Computed values

r2SCAN+rVV10 predicts that C4H14CdCl4N2 in P2_1/c has a bulk over shear modulus of 2.67, a longitudinal sound speed of 4.13 km/s, a transverse sound speed of 2.06 km/s, a mean sound speed of 2.31 km/s, a Debye temperature of 315 K and a minimum lattice thermal conductivity of 0.96 W/(m K).
r2SCAN meta-GGA predicts that CoFeInTi in F-43m has a bulk over shear modulus of 1.75, a longitudinal sound speed of 5.40 km/s, a transverse sound speed of 3.08 km/s, a mean sound speed of 3.42 km/s, a Debye temperature of 419 K and a minimum lattice thermal conductivity of 1.1 W/(m K).
r2SCAN meta-GGA predicts that Ca2LaS4Sr in P2/m (remark: metallic, and in good metals electrons carry most of the heat) has a bulk over shear modulus of 1.57, a longitudinal sound speed of 5.67 km/s, a transverse sound speed of 3.33 km/s, a mean sound speed of 3.69 km/s, a Debye temperature of 377 K and a minimum lattice thermal conductivity of 0.81 W/(m K).
r2SCAN meta-GGA predicts that SrMn2S4 in Fdd2 has a bulk over shear modulus of 2.41, a longitudinal sound speed of 4.70 km/s, a transverse sound speed of 2.43 km/s, a mean sound speed of 2.72 km/s, a Debye temperature of 289 K and a minimum lattice thermal conductivity of 0.68 W/(m K).